Calculated properties

1. N-doped SiGe (F-43m, 2.2×10²⁰ cm⁻³, 0.926% of Ge sites substituted), chemically ordered alloy, ordered neutral dopants, lattice constants fixed at pristine r2SCAN values, dopant site symmetry 3m: r²SCAN (remark: not checked against measurements) interatomic distance from N averaged over its first nearest neighbors (1NN) 2.177 Å, min. NN distance of N 1.843 Å, d$_{max}$(N–NN) 3.180 Å, N off-centering distance 0.63 Å, M$_{tot}$ per dopant 1 μ_B, mean radius R$_{1}$ of the replaced atom's first coordination shell in the dopant-free host 2.402 Å